With PBEsol, we obtain for HfNa8O6 (R-3) a volumetric mass density of 3.975 g cm⁻³, a mean nearest-neighbor separation of 2.224 Å, an a-axis lattice constant of 6.262 Å, a unit cell dimension c of 16.92 Å and an avg. distance from Na to its 4 NNs of 2.361 Å.

With PBE, we obtain for the (11-20) facet of ordered GaP0.5Sb0.5 (P3m1) (d_slab = 6.2 Å) a surface energy γ of 0.41 J/m².

With PBEsol, we obtain for a Mg_{Sc} center in MgCu2-type Al2Sc (1 out of 8) a density of electronic states g(E) within roughly 0.4 eV on either side of the Fermi level of 0.506 states/eV per atom.

With PBE, we obtain for the (110) facet of NiRuGe2 (P4/mmm) (d_slab = 4.3 Å) a work function of 4.77 eV.

With PBE+U, we obtain for Sc substituting for Ca (site 1 of 2) in Ca3MnO4 (C2/m) (under +0.5% of biaxial strain in the (010) plane ({110} on the underlying cubic axes), 8.33% Sc) a total spin magnetic moment of the cell of 19.07 μB and a largest on-site spin moment of 4.537 μB.

Calculations on a two-dimensional (2D) nanosheet of HfSnO3 (R-3) (2-layer slab) with HSE06@PBE yield a theoretical minimum direct band gap of 4.374 eV.

With PBEsol, we obtain for In4PAs2Sb (Cmmm) an a-axis lattice constant of 8.189 Å, a lattice parameter b of 11.42 Å and a unit cell dimension c of 3.969 Å.

Calculations on a sheet of CrOCl (Pmmn) (1 layer) with rev-vdW-DF2 yield a cleavage energy Ecl of 0.22 J/m².

With EAM (force field), we obtain for the (001) facet of Al2NiCo (Cmcm) (d_slab = 4.1 Å) a surface energy γ of 2.67 J/m².

Calculations on a V_{La}^0 center (site 1 of 7) in PdRuLa7Te2 (Cm) (33-atom cell, chemical potentials of the pure elements) with r2SCAN+rVV10 (remark: doubtful: it includes the strain energy of another functional's geometry) yield a formation energy of 1.55 eV.

Calculations on the (110) facet of SnCuMg (F-43m) (d_slab = 4.4 Å) with LDA (remark: doubtful: it includes the strain energy of another functional's geometry) yield a surface energy γ of 0.98 J/m².

Calculations on the (100) facet of ordered W0.5Mo0.5Si2 (C2/m) (d_slab = 15.6 Å) with LDA yield a work function of 4.62 eV.